First-principles data

r2SCAN+rVV10 gives AuSn(0001) [P63/mmc] on top of GaP(110) [F-43m] a shortest distance across of 2.33 Å and an interface dipole of -0.67 eV. a dielectric-dependent hybrid+SOC gives KTaO3/LaAl0.5Y0.5O3 grown on SrSnO3(001) (remark: this method failed a lab check: barrier for electrons) an electron barrier from the first layer into the second of 2.964 eV. r2SCAN+rVV10 gives Nb(110) [Im-3m] on top of YNi2(110) [Fd-3m] a work of separation of 3.90 J/m², a shortest distance across of 2.32 Å and a contact potential of 0.60 eV. r2SCAN+rVV10 gives PtSn(10-10) [P63/mmc] on top of MoS2(0001) [R3m] (remark: this method failed a lab check: work of separation) a work of separation of 0.44 J/m². r2SCAN+rVV10 predicts that Ba2MgWO6(111) [Fm-3m] on top of CdAs2(110) [I4122] has a work of separation of 1.25 J/m², a shortest distance across of 2.19 Å and an interface dipole of -1.80 eV. HSE06+SOC gives GaAs/ZnCdS (25% Zn) grown on GaAs(110) (remark: this method failed a lab check: barrier for electrons) an electron barrier from the first layer into the second of -0.422 eV. r2SCAN+rVV10 with HSE06 band edges gives a SiO2(100) [P41212]/AgLaOS(102) [P4/nmm] junction a valence offset (film less substrate) of -2.89 eV and a conduction offset (film less substrate) of 2.27 eV. r2SCAN+rVV10 gives Au(001)/tetragonal zirconia-structured HfO2(001) (remark: this method failed a lab check: a work of adhesion's change between two substrates) a work of separation of 0.65 J/m², a work of adhesion (at most twice the metal's surface energy) of 0.65 J/m² and a contact angle of 122 degrees. r2SCAN predicts that Si in Mo at 600 K has a free energy of segregation to grain boundaries of -0.974 eV, a segregation energy at the deepest site of -1.487 eV and a volume added per dissolved atom of -3.534 Å³. r2SCAN+rVV10 predicts that NaCl(100) [Fm-3m] on top of PbTiO3(100) [Pm-3m] has a work of separation of 1.06 J/m², a shortest distance across of 2.53 Å and an interface dipole of 0.36 eV. r2SCAN+rVV10 with HSE06 band edges gives a TaNi3(001) [Pmmn]/GeTe(111) [Fm-3m] Schottky contact (remark: this method failed a lab check: a barrier's change between two metals on one substrate) an electron barrier of 0.15 eV and a hole barrier of 0.13 eV. r2SCAN+rVV10 gives Y3TaO7(010) [C2221] on top of Bi2GeO5(100) [Cmc21] a work of separation of 1.35 J/m², a shortest distance across of 2.10 Å and an interface dipole of 0.52 eV. r2SCAN+rVV10 predicts that AlF3(11-20) [R-3c] on top of Ag(110) [Fm-3m] (remark: carriers leaked into the film; this method missed its lab check) has an electronic permittivity of the film along the normal of 2.00. r2SCAN+rVV10 with HSE06 band edges predicts that a BeO(0001)A [P63mc]/LaCrO3(110) [Pnma] junction has a valence offset (film less substrate) of -4.65 eV and a conduction offset (film less substrate) of 0.54 eV. r2SCAN+rVV10 gives I4/mmm TaNi2(110) on R-3m B13C2(01-12) a work of separation of 4.64 J/m², a shortest distance across of 1.96 Å and a contact potential of -0.44 eV. r2SCAN predicts that the 4H-SiC–amorphous Dy0.8Be0.2O1.4 interface (remark: a learned potential made the glass) has an insulator density of 7.826 g/cm³ and an insulator's optical permittivity of 3.753.